Calculated properties

| crystal | case | functional | remark | shortest bond length Zr-O [Å] | longest bond length Zr-O [Å] | bond length Zr-O (to the adsorbate) [Å] |
|---|---|---|---|---|---|---|
| (-111)-oriented monoclinic ZrO$_2$ after surface hydroxylation (4.5 × 10¹⁴ OH/cm² in bridging sites) | surface Zr atom (bonded to 6 O, and to O of the adsorbate; 1.7 Å below the adsorbate-free surface's top heavy atom) beside reacted BuPO3H2 (split into C4H10O3P (on Zr) and H (on O)), coverage 0.75 × 10¹⁴ cm⁻² | r²SCAN+rVV10 | other products may be lower | 2.09 | 2.27 | 2.15 |